Simulation summary

| compound | case | theory | remark | energy gained on bringing a Mo vacancy from far away to a neighbouring site [eV] | vacancy-mediated migration barrier into an adjacent Mo vacancy [eV] |
|---|---|---|---|---|---|
| Bi_Mo in a-MoN | mean of the per-site values | PBEsol on r2SCAN geometries | not checked against measurements; a learned potential made the glass; only 2 sites gave a value; sites were chosen for an easy hop of the host's atom | 1.74 | 0.57 |